Simulation summary

Sc2MgHf [Pmm2] by PBEsol → density 5.43 g/cm³, energy above competing phases 117 meV/atom, states at Fermi level 1.61 per eV per atom
alpha-AlLiO$_2$ by HSE06+D3 → calculated least direct gap 9.03 eV, density 3.57 g/cm³, energy above competing phases -112 meV/atom; vs expt.: density 3.41 g/cm³ (α)
As$_2$MnRu [P2$_1$/m, monoclinic], (101) face, slab: large by r2SCAN → adsorption energy of CO by r2SCAN -0.646 eV
Tl [Fm-3m], (111) surface by r2SCAN → surface energy 0.32 J/m2; vs expt.: Tl (phase not stated): mean surface energy 0.562 J/m² (545 K, in vacuum or argon)
CoRu$_3$Sc$_4$ [I4/mmm, tetragonal], (105) face by r2SCAN → work function 3.44 eV
B$_8$P$_8$PtSi$_{15}$ [C2, monoclinic], (11$\bar{2}$) face by r2SCAN (remark: perhaps lowered by a distortion) → surface energy 1.45 J/m2
AsSi$_4$Te$_5$ [Immm, orthorhombic] by r2SCAN+rVV10 → shear modulus 33 GPa, Young's modulus 85 GPa
Y7Mn8VTe8O48 [P-1] by r2SCAN+U (remark: the magnetic order is undecided) → largest atomic moment 3.37 μB, magnetisation 0.03 T, lead of parallel spins over the best other order -2 meV per magnetic atom
Ga$_3$Zr$_2$ [Fdd2, orthorhombic], (111) face by PBEsol → surface energy 1.87 J/m2
Cu2CdSiS4 [Pmn21] by a calculation of effective masses (r2SCAN on HSE06+D3's structure, without spin-orbit coupling) → holes' distance to the next band at their edge 0.15 eV
AsBrCd$_2$ [I$\bar{4}$2d, tetragonal] by r2SCAN → volume 31.2 Å³/atom
La16Ni7SnIr8O48 [P-1] by r2SCAN+U → shear modulus 56 GPa, Young's modulus 151 GPa
InSbSe [Pbam, orthorhombic] by an optimally tuned hybrid (PBE-based) → tuned share of exact exchange at short range 26.1 %, spread of the Wannier function that it's tuned on 8.52 Å²
Mg$_2$Sb$_2$Sr [P$\bar{3}$m1, trigonal] by r2SCAN+rVV10 → bulk modulus 43 GPa
BaIr2O6 [R3], (10-11) surface by RPBE → adsorption energy of Cl by RPBE -0.68 eV
Mo$_7$O$_{32}$TeZr$_4$ [P1, triclinic] by r2SCANh → calculated band gap with spin-orbit coupling 4.07 eV, density 4.88 g/cm³, energy above competing phases 22 meV/atom
CScTa [Pmmn, orthorhombic] by r2SCAN+rVV10 → bulk modulus 140 GPa
inverse trirutile Cr$_2$O$_6$W [P4$_2$/mnm, tetragonal], element: O, face: (1 1 0) by r2SCAN → energy of a vacancy of O in a face 3.00 eV
wolframite-type O$_4$ScTa [P2/c, monoclinic] by r2SCAN → elongation of the equilibrium shape 1.28, flatness of the equilibrium shape 1.15, share of the equilibrium shape on its main form of face 30 %, mean surface energy of the equilibrium shape 1.27 J/m², formation energy of a 5 nm particle -3.362 eV per atom, sphericity of the equilibrium shape 0.93
Co$_2$CrTi$_3$ [Cmmm, orthorhombic] by r2SCAN+rVV10 → formation energy -0.22 eV/atom
Ho$_2$I$_2$Sn [R$\bar{3}$m, rhombohedral] by HSE06 (remark: 4f levels left out) → calculated least direct gap 0.83 eV
Re3Ni7 [C2/m] by r2SCAN → volume 11.8 Å³/atom
Sn$_5$Te$_7$ [C2/m, monoclinic] by PBEsol → formation energy -0.17 eV/atom
BaCuSi [P2$_1$3, cubic] by r2SCAN → density 5.25 g/cm³, energy above competing phases 22 meV/atom, cohesive energy 3.88 eV/atom, states at Fermi level 0.45 per eV per atom